Computed values

| crystal | space group | system | theory | remark | result |
|---|---|---|---|---|---|
| rock-salt TiN | Fm-3m | (001) surface, 6.4 Å film | PBE | - | surface energy 1.22 J/m² |
| MgSiO₃ | C2/m, #12 | (100) facet, 20.7 Å film | rigid-ion Morse (force field) | - | surface energy 1.23 J/m² |
| Al₄HfZrC₅ | R3m, #160 | neutral vacant C site (site 1 of 5), 33-atom cell, from the pure elements | PBE | doubtful: it includes the strain energy of another functional's geometry | defect formation energy 0.81 eV |
| AgBiO₂ | C2/m, #12 | (010) facet, 5.3 Å film | HSE06 | - | calculated smallest direct gap 2.193 eV |